Computed values

| formula | space group | case | method | near-Fermi-level density of states (DOS, window half-width ≈ 0.4 eV) [states/eV per atom] |
|---|---|---|---|---|
| HfZrSnN (hafnium zirconium tin nitride) | P-6m2 | neutral hafnium monovacancy, 32-atom cell | DFT (PBEsol) | 0.406 |